First-principles data

We ran r2SCAN meta-GGA on RbYb(SO4)2 (space group P2/c) and found that its energy above hull is 0.0 meV/atom, its cohesive energy is 4.78 eV/atom, its density is 4.40 g/cm³ and its formation energy with spin-orbit coupling is -2.175 eV/atom.

When triclinic C14H17N3O5 (space group P-1) is calculated with HSE06 hybrid DFT, the calculated band gap is 3.85 eV.

We ran r2SCAN meta-GGA on cubic BaNiZn3 (space group Pm-3m) and found that its reflectance (450 nm) is 58 %, its reflectance (550 nm) is 55 %, its reflectance (633 nm) is 47 % and its reflectance (650 nm) is 45 %.

When Hf2ZrTiN4 (space group P2/m) is calculated with r2SCAN meta-GGA, the field gradient Vzz (Zr) is 0.54 ×10²¹ V/m², the field gradient's asymmetry (Zr) is 0.28, the quadrupole coupling size (Zr) is 2.31 MHz, the highest NQR line (Zr) is 0.682 MHz, the field gradient Vzz (Ti) is -0.32 ×10²¹ V/m² and the field gradient's asymmetry (Ti) is 0.55.

We ran r2SCAN meta-GGA on orthorhombic LaTbS3 (space group Pnma) and found that its mean electron effective mass is 0.47 m_e.

We ran r2SCAN + SOC on monoclinic MgAsS3 (space group C2/m) and found that its valence spin splitting is 0.00 meV, its valence spin splitting coefficient α is 0.00 eV Å, its conduction spin splitting is 0.00 meV and its conduction spin splitting coefficient α is 0.00 eV Å.

We ran r2SCAN meta-GGA on Mg8RhBi2 (space group C2/m) and found that its colour CIELAB (L*) is 80, its colour CIELAB (a*) is 1, its colour CIELAB (b*) is -1 and its colour CIELAB (C*) is 1.

We ran r2SCAN meta-GGA on monoclinic Y2MnO2Se2 (space group C2/m) and found that its electron density of states mass is 2.0 m_e, its effective density of conduction states at 300 K is 7.1e+19 per cm³, its distance to the next conduction band of its spin is 0.06 eV, its hole mass is 1.5 m_e, its hole density of states mass is 3.1 m_e and its effective density of valence states at 300 K is 1.4e+20 per cm³.

When tetragonal Zn2PdO4 (space group P4_122) is calculated with r2SCAN meta-GGA, the shear modulus is 60.4 GPa, the Young's modulus is 163 GPa, the Poisson ratio is 0.35, the density is 6.53 g/cm³, the hydrostatic bulk modulus is 177 GPa and the universal anisotropy index is 0.21.

When orthorhombic Y6Co2Bi (space group Immm) is calculated with r2SCAN meta-GGA, the electrons per atom (filled shells, Bi 6p) is 3.7 and the band centre from the Fermi level (filled shells, Bi 6p) is -3.24 eV.

When La2In3Sn3 (space group Pmmm) is calculated with r2SCAN meta-GGA, the absorption of a small sphere in water (400 to 700 nm) is 15 μm²/μm³ and the absorption of a small sphere in water (700 to 1350 nm) is 3.1 μm²/μm³.

We ran r2SCAN+rVV10 on orthorhombic Tl3Cd2I7 (space group Pbam) and found that its bulk over shear modulus is 2.19, its longitudinal sound speed is 2.10 km/s, its transverse sound speed is 1.12 km/s, its mean sound speed is 1.25 km/s, its Debye temperature is 111 K and its minimum lattice thermal conductivity is 0.21 W/(m K).